DD-RSH-CAM gives vanadium at the germanium position in ordered GeSe<sub>0.25</sub>S<sub>0.75</sub> in P-1, triclinic (atomically ordered alloy, substitution at the 2i Wyckoff site, 3 neighbouring S atoms, average site–S distance 2.44 Å) a closest vanadium–sulfur distance, charge state 0 of 2.49 Å and an off-center distance of the V dopant, charge state 0 of 0.71 Å.